r2SCAN predicts that InGaTe(01-12) surface [P3m1] has a surface energy of 0.31 J/m².
r²SCAN+rVV10 gives the (11-1) surface of RuSbS [P21/c] a surface energy of 1.51 J/m².
r²SCAN+rVV10 predicts that MgGa2Te4(0001) surface [P-3m1] has a surface energy of 0.12 J/m².
r²SCAN+rVV10 gives TaV3C2(010) surface [Imma] a surface energy of 3.07 J/m².
r²SCAN+U+rVV10 predicts that the (102) surface of Cu3SiO4 [Cccm] has a surface energy of 1.02 J/m².
r²SCAN+rVV10 gives NaIn2PSe2(118) surface [I-4m2] a surface energy of 0.58 J/m².
r2SCAN gives Sc3CuSi2(001) surface [Pnma] a surface energy of 1.51 J/m².
r²SCAN+rVV10 predicts that FeRh5Ga4(203) surface [P4/mmm] has a surface energy of 2.39 J/m².